V_O in a Ti$_{3}$AlC(001)-electrode stack of amorphous HfO$_{2}$, N = 7.2×10¹³ cm⁻², a-HfO$_{2}$ site coordinated to 3 Hf, 6.1 Å from the electrode's outermost plane at interface 1 by HSE06 (remark: one site in one model; includes a false magnetism of the electrode) -> charge state at the electrode's Fermi level 0.00 e, number of Bader electrons that the electrode gains from the defect 0.09, shortest distance across the vacancy, Hf-Hf 3.18 Å